Simulation summary

We ran DFT-r2SCAN on CoNi3Si8 (space group Pm-3m) and found that its ρ is 4.98 g/cm³, its energy relative to the most stable decomposition products is -18 meV/atom, its crystal binding energy relative to isolated atoms is 5.07 eV atom⁻¹ and its DOS at the Fermi level is 0.14 per eV per atom.
We ran r2SCAN+rVV10 on Na2CuP (space group Cmcm) and found that its ρ is 3.05 g/cm³, its energy relative to the most stable decomposition products is -39 meV/atom and its crystal binding energy relative to isolated atoms is 2.94 eV atom⁻¹.
When ScAuIn (space group F-43m) is calculated with DFT-r2SCAN, the ρ is 8.64 g/cm³, the energy relative to the most stable decomposition products is 64 meV/atom, the crystal binding energy relative to isolated atoms is 3.97 eV atom⁻¹ and the DOS at the Fermi level is 1.09 per eV per atom.
When YIn3S6 (space group I41/amd) (no spin) is calculated with r2SCAN+rVV10, the ρ is 4.27 g/cm³ and the crystal binding energy relative to isolated atoms is 4.21 eV atom⁻¹. Experiment gives YIn3S6 (orthorhombic, Pbam) a density of 4.38 g/cm³ (directly measured density).
When Cd15TcO8Te8 (space group C2) is calculated with DFT-r2SCAN, the ρ is 6.50 g/cm³, the energy relative to the most stable decomposition products is 195 meV/atom, the crystal binding energy relative to isolated atoms is 2.69 eV atom⁻¹ and the DOS at the Fermi level is 0.08 per eV per atom.
We ran DFT-r2SCAN on MoMnAs2 (space group Pmn21) and found that its ρ is 7.75 g/cm³, its energy relative to the most stable decomposition products is 34 meV/atom, its crystal binding energy relative to isolated atoms is 3.99 eV atom⁻¹ and its DOS at the Fermi level is 0.25 per eV per atom.
We ran r2SCAN+rVV10 on K4Sn3Se8 (space group Ccce) and found that its ρ is 4.10 g/cm³, its energy relative to the most stable decomposition products is -1 meV/atom and its crystal binding energy relative to isolated atoms is 3.32 eV atom⁻¹. Measurements on K4Sn3Se8 (orthorhombic) find a density of 4.06 g/cm³ (directly measured density).
When Mg3Zr5C (space group P63/mcm) is calculated with DFT-r2SCAN, the ρ is 4.85 g/cm³, the crystal binding energy relative to isolated atoms is 4.67 eV atom⁻¹ and the DOS at the Fermi level is 0.636 per eV per atom.
We ran DFT-r2SCAN on Nb2RuB2 (space group P4/mnc) and found that its ρ is 8.64 g/cm³, its energy relative to the most stable decomposition products is 32 meV/atom, its crystal binding energy relative to isolated atoms is 6.98 eV atom⁻¹ and its DOS at the Fermi level is 0.54 per eV per atom.
When 211 MAX phase Cr2AlC is calculated with DFT (LDA), the ρ is 5.65 g/cm³, the energy relative to the most stable decomposition products is -46 meV/atom and the DOS at the Fermi level is 0.70 per eV per atom. In experiments on it, the density is 5.24 g/cm³ (theoretical density from lattice parameters).
When K2ZnF4 (space group I4/mmm) is calculated with r2SCAN+rVV10, the ρ is 3.47 g/cm³, the energy relative to the most stable decomposition products is -3 meV/atom and the crystal binding energy relative to isolated atoms is 3.90 eV atom⁻¹.
When Sr2Ag2NiO2Se2 (space group I4/mmm) is calculated with r2SCAN+rVV10, the ρ is 6.64 g/cm³, the energy relative to the most stable decomposition products is 17 meV/atom and the crystal binding energy relative to isolated atoms is 4.44 eV atom⁻¹.